Formula; Case; Method; Remark; ΔZPE of activation from the adsorbed state [eV]; Change in zero-point energy from the separated reactants to the transition state [eV]
dimer-reconstructed Si(100)-(2×1) surface with each dimer atom capped by one F; "etch step F2(g) → F (on a further Si) + F (on its neighbour Ge and a further Si), with the surface's Ge-Si parted (the first reaction of F2 near the Si-Ge back bond of (*Ge)2SiF2; once the site has reacted with 1 F2; Ge in place of two of the site's Si neighbours), 1.18 nm² cell"; r2SCAN+rVV10; the saddle may be that of another motion; -0.01; 0.01